Simulation summary

[GGA-PBEsol] Heusler TiPd₂In, substitutional Au on the Pd site, site fraction 1/16: density of states within about 0.4 eV of the Fermi level = 0.745 states/eV per atom
[HISS] HfTiIr₂Co₂Zn₂ (space group P-4m2), substitutional Ta on the Ti site, site fraction 1/4: density of states within about 0.4 eV of the Fermi level = 0.309 states/eV per atom
[r²SCAN] L12 VCo₃, substitutional Mo on the vanadium site, site fraction 1/8: density of states within about 0.4 eV of the Fermi level = 0.791 states/eV per atom
[HSE06] TaMoSe₂Te₂ (space group P3m1), substitutional As on the Te site (site 1 of 4), site fraction 1/12: density of states within about 0.4 eV of the Fermi level = 0.299 states/eV per atom, spin polarisation near the Fermi level = -23.60 %